Within r2SCAN+D3(BJ), GaIBr (space group C2/m, No. 12) (remark: doubtful: the cell and its end members may not have kept one structure) is found to have an energy of mixing from GaI2 and GaBr2 in the C2/m structure of 4.574 meV/atom.